Computed values

[DFT (r2SCAN)] NiTi4S8 (C2/m): volume per atom = 17.6 Å³/atom